[r2SCAN] amorphous InGaZnO4 with a low mass density of 4.75 g cm⁻³, O atom (bonded to 3 In and 1 Zn; to 2 In and 1 Zn without the defect; 3.09 Å from the defect) at interstitial H (charge -1; as H on metal; nearest metals In at 1.8 Å, Ga at 2.8 Å, In at 3.1 Å, In at 3.1 Å and Zn at 3.2 Å) (remark: such values missed their lab check; a learned potential made the glass; usually not the lowest form at this charge): quadrupole coupling C_Q of ¹⁷O = 2.39 MHz, field-gradient asymmetry η = 0.82